DFT results

Q: What does r²SCAN give for BeBCN₃ in P6₃/m?
A: The decomposition energy (negative if stable) is -9 meV per atom.

Task: estimate the r²SCAN result for Ti4MoAl in Cmmm.
Answer: decomposition energy (negative if stable) 31 meV per atom and DOS at the Fermi level 0.81 per eV per atom